Computed values

crystal & case & theory & remark & quadrupole coupling C_Q of ⁶⁷Zn [MHz] & field-gradient asymmetry η \\
\hline
amorphous InGaZnO4 with a low mass density of 4.75 g cm⁻³ & Zn atom (bonded to 4 O; 3.48 Å from the defect) at an O vacancy (charge 0; the missing O was bonded to 3 In and 1 Ga; nearest metals In at 2.0 Å, Ga at 2.0 Å, In at 2.2 Å, In at 2.5 Å and Zn at 3.5 Å) & DFT-r2SCAN & such values missed their lab check; a learned potential made the glass & -16.3 & 0.77 \\